Computed values

| formula | symmetry | case | theory | remark | result | experimental value |
|---|---|---|---|---|---|---|
| ordered ZnTe₀.₇₅Se₀.₂₅ | P-43m | Te_Zn, under the most favorable growth conditions for the defect | r2SCAN+rVV10 with HSE06 band edges | - | charge-state +2 formation energy (E_F at the VB maximum) 1.20 eV; charge-state +1 formation energy (E_F at the VB maximum) 1.48 eV; charge-state 0 formation energy (E_F at the VB maximum) 1.95 eV; charge-state -1 formation energy (E_F at the VB maximum) 3.27 eV; charge-state -2 formation energy (E_F at the VB maximum) 4.75 eV | - |
| delafossite AgGaO₂ | R-3m | Ag hopping between interstitial positions, ion charge: 1, path: the easiest | HSE06 on a learned potential's paths | - | activation energy for migration 0.06 eV | - |
| diamond cubic Si | Fd-3m | Pd on Si's site | HSE06 | shallow levels aren't counted | upper limit of the stable charge-state range 2 e; lowest charge at which the defect is stable -1 e | - |
| příbramite (CuSbSe2) | Pnma | (102) surface, ending in Se over 2 Cu, from the bulk band edges | HSE06 | - | IP 5.23 eV | CuSbSe2 (Pnma): ionisation energy = 4.88 eV (hydrazine solution-processed film) |